A15 Mo3Pt by LDA → density of states within about 0.4 eV of the Fermi energy 0.979 states/eV per atom